- Ni2Ir2S5 [R-3m]: r²SCAN+rVV10 calculated band gap 0.0 eV